At the r2SCAN meta-GGA level, antifluorite potassium monoxide (No. 225) shows a calculated density of 2.43 g/cm3, an E_hull (compound itself excluded from the hull) of -194 meV/atom and an E_coh of 2.68 eV atom⁻¹. Measurements on it find a density of 2.3 g/cm³ (298 K) and a cohesive energy of 188.8 kcal/mol (experimental atomization energy per formula unit).